1. Ni3Sn2Sb [Cmcm, No. 63]: r2SCAN crystal density 8.72 g cm⁻³, decomposition energy (negative if stable) -2 meV atom⁻¹, crystal binding energy relative to isolated atoms 4.08 eV atom⁻¹, Fermi-level density of states 0.47 per eV per atom
2. Th10Pt8Sn5 [P4/mbm, No. 127]: r2SCAN crystal density 12.64 g cm⁻³, decomposition energy (negative if stable) 57 meV atom⁻¹, crystal binding energy relative to isolated atoms 6.36 eV atom⁻¹, Fermi-level density of states 0.47 per eV per atom
3. tetragonal BaNi2As2 [I4/mmm]: r2SCAN crystal density 6.68 g cm⁻³, decomposition energy (negative if stable) -7 meV atom⁻¹, crystal binding energy relative to isolated atoms 4.16 eV atom⁻¹, Fermi-level density of states 0.70 per eV per atom
4. Th3AsSe2 [Immm, No. 71]: r2SCAN crystal density 9.68 g cm⁻³, decomposition energy (negative if stable) 0 meV atom⁻¹, crystal binding energy relative to isolated atoms 5.98 eV atom⁻¹, Fermi-level density of states 0.67 per eV per atom
5. MnNi3N [Pm-3m]: r2SCAN crystal density 7.66 g cm⁻³, crystal binding energy relative to isolated atoms 4.54 eV atom⁻¹, Fermi-level density of states 0.728 per eV per atom
6. Cu2BeGeS4 [I-42m, No. 121]: r²SCAN+rVV10 crystal density 4.12 g cm⁻³, decomposition energy (negative if stable) 24 meV atom⁻¹, crystal binding energy relative to isolated atoms 4.17 eV atom⁻¹
7. Ca2AsN3 [Cmc21, No. 36]: r2SCAN crystal density 3.62 g cm⁻³, decomposition energy (negative if stable) 24 meV atom⁻¹, crystal binding energy relative to isolated atoms 4.35 eV atom⁻¹
8. CsY2Te3 [P-3m1]: r²SCAN+rVV10 crystal density 5.46 g cm⁻³, decomposition energy (negative if stable) 10 meV atom⁻¹, crystal binding energy relative to isolated atoms 4.46 eV atom⁻¹, Fermi-level density of states 0.28 per eV per atom
9. LiGeSi2As3 [C2/m]: r²SCAN+rVV10 crystal density 3.77 g cm⁻³, decomposition energy (negative if stable) 26 meV atom⁻¹, crystal binding energy relative to isolated atoms 3.72 eV atom⁻¹
10. Rb2TiO3 [Cmce]: r2SCAN crystal density 3.71 g cm⁻³, decomposition energy (negative if stable) 6 meV atom⁻¹, crystal binding energy relative to isolated atoms 5.07 eV atom⁻¹
11. Nd2Ni2Al [Immm]: r2SCAN crystal density 7.18 g cm⁻³, decomposition energy (negative if stable) 3 meV atom⁻¹, Fermi-level density of states 0.68 per eV per atom
12. RbNa2Th6Mg8P8N6H [I4/mmm, No. 139]: r²SCAN+rVV10 crystal density 5.40 g cm⁻³, decomposition energy (negative if stable) -2 meV atom⁻¹, crystal binding energy relative to isolated atoms 4.89 eV atom⁻¹
13. Ga15MoN16 [Cm, No. 8]: r2SCAN crystal density 6.13 g cm⁻³, decomposition energy (negative if stable) 108 meV atom⁻¹, crystal binding energy relative to isolated atoms 4.44 eV atom⁻¹
14. Mn8Ge [Cmcm, No. 63]: r2SCAN crystal density 6.43 g cm⁻³, crystal binding energy relative to isolated atoms 3.34 eV atom⁻¹, Fermi-level density of states 0.462 per eV per atom
15. TaNbInC [P-3m1, No. 164]: r2SCAN crystal density 10.38 g cm⁻³, crystal binding energy relative to isolated atoms 6.52 eV atom⁻¹, Fermi-level density of states 0.688 per eV per atom
16. face-centered cubic sodium: r²SCAN+rVV10 crystal density 1.02 g cm⁻³, crystal binding energy relative to isolated atoms 1.13 eV atom⁻¹, Fermi-level density of states 0.446 per eV per atom; vs expt.: Na (bcc, Im-3m): cohesive energy 107.3 kJ/mol, or 1.112 eV per atom (enthalpy of atomisation); Na (β, bcc, Im-3m): density 0.97 g/cm³ (293 K)
17. PaO(BO3) [Amm2]: r²SCAN+rVV10 crystal density 5.61 g cm⁻³, decomposition energy (negative if stable) 46 meV atom⁻¹, crystal binding energy relative to isolated atoms 7.39 eV atom⁻¹
18. SrLa3MgCoO8 [Amm2, No. 38]: r²SCAN+U crystal density 6.29 g cm⁻³
19. Rb4Tl2PbHg8CdS16 [F222]: r2SCAN crystal density 5.61 g cm⁻³, decomposition energy (negative if stable) 29 meV atom⁻¹, crystal binding energy relative to isolated atoms 2.48 eV atom⁻¹
20. Zr2CuBi3 [P-4m2]: r²SCAN+rVV10 crystal density 10.24 g cm⁻³, decomposition energy (negative if stable) 98 meV atom⁻¹, crystal binding energy relative to isolated atoms 4.22 eV atom⁻¹, Fermi-level density of states 0.57 per eV per atom
21. KLaAuAs [P4/mmm, No. 123]: r²SCAN+rVV10 crystal density 6.04 g cm⁻³, decomposition energy (negative if stable) 238 meV atom⁻¹, crystal binding energy relative to isolated atoms 3.82 eV atom⁻¹
22. CsSiF5 [P212121, No. 19]: r²SCAN+rVV10 crystal density 3.89 g cm⁻³, crystal binding energy relative to isolated atoms 4.89 eV atom⁻¹
23. Sc5Hf3Hg3B12N [P3m1, No. 156]: r2SCAN crystal density 8.64 g cm⁻³, decomposition energy (negative if stable) 39 meV atom⁻¹, crystal binding energy relative to isolated atoms 5.93 eV atom⁻¹, Fermi-level density of states 0.23 per eV per atom
24. K2CuAlF6 [Fm-3m, No. 225]: r²SCAN+rVV10 crystal density 3.65 g cm⁻³, decomposition energy (negative if stable) 80 meV atom⁻¹, crystal binding energy relative to isolated atoms 4.57 eV atom⁻¹
25. Ag2Au7Al3O6 [C2/m, No. 12]: r2SCAN crystal density 12.36 g cm⁻³, decomposition energy (negative if stable) 44 meV atom⁻¹, crystal binding energy relative to isolated atoms 4.59 eV atom⁻¹, Fermi-level density of states 0.15 per eV per atom
26. Zr3GeO8 [I-42m, No. 121]: r2SCAN crystal density 5.97 g cm⁻³, decomposition energy (negative if stable) 2 meV atom⁻¹, crystal binding energy relative to isolated atoms 6.91 eV atom⁻¹
27. Cu2MgZrO4 [Pbcm, No. 57]: r2SCAN crystal density 5.07 g cm⁻³, decomposition energy (negative if stable) 56 meV atom⁻¹, crystal binding energy relative to isolated atoms 5.59 eV atom⁻¹
28. Ba6PdTi23O54 [Pm]: r2SCAN crystal density 4.59 g cm⁻³, decomposition energy (negative if stable) 19 meV atom⁻¹, crystal binding energy relative to isolated atoms 6.55 eV atom⁻¹
29. Li2Ni2Ga3 [C2/m, No. 12]: r2SCAN crystal density 6.19 g cm⁻³, decomposition energy (negative if stable) 105 meV atom⁻¹, crystal binding energy relative to isolated atoms 3.29 eV atom⁻¹, Fermi-level density of states 0.28 per eV per atom
30. K4W3O10 [I4/mmm]: r2SCAN crystal density 6.44 g cm⁻³, decomposition energy (negative if stable) 19 meV atom⁻¹, crystal binding energy relative to isolated atoms 5.61 eV atom⁻¹, Fermi-level density of states 0.16 per eV per atom
31. Sr11YTi8O28 [Cm, No. 8]: r²SCAN+rVV10 crystal density 5.11 g cm⁻³, decomposition energy (negative if stable) 14 meV atom⁻¹, crystal binding energy relative to isolated atoms 6.48 eV atom⁻¹, Fermi-level density of states 0.07 per eV per atom
32. Ni12In10SnBi3 [R3m]: r2SCAN crystal density 8.68 g cm⁻³, decomposition energy (negative if stable) 27 meV atom⁻¹, crystal binding energy relative to isolated atoms 3.62 eV atom⁻¹, Fermi-level density of states 0.51 per eV per atom